Calculated properties

Ir (iridium) (Fm3̄m, no. 225), cleavage fracture on a (111) plane decorated with As_Ir substitutional defects, Γ_As = 3.91 nm⁻² (1 per 4 primitive 2D cells), cell charge q = 0, cleavage between atomic planes spaced by 2.22 Å, pre-cleavage state with As in the host
functional: DFT-r2SCAN
Bader charge on As: 0.48 e
nearest As–Ir separation: 2.718 Å
sheet-normal dilatation: 0.06 Å

zinc-blende GaAs (F-43m), S on As's site next to interstitial H, charge 0, atom: As with 4 Ga at 2.42 to 2.46 Å, 2.9 Å from the defect
functional: DFT-r2SCAN
ground-state q_Bader(As): -0.67 e
As Bader charge variation ΔQ with respect to the perfect lattice: 0.00 e

CuAu-I ordered InGaAs₂, Ga vacancy paired with Sn at the In position, alternating In and Ga (001) planes (real alloy largely random), charge state -2
functional: DFT-r2SCAN
Bader charge on a single As atom at 1.3 Å from the defect centre: -0.50 e
Bader charge on a single As atom at 3.0 Å from the defect centre: -0.54 e
Bader charge on a single As atom at 3.1 Å from the defect centre: -0.53 e
Bader charge on a single As atom at 3.3 Å from the defect centre: -0.69 e
Bader charge on a single As atom at 3.4 Å from the defect centre: -0.69 e
Bader charge on a single In atom at 3.5 Å from the defect centre: 0.68 e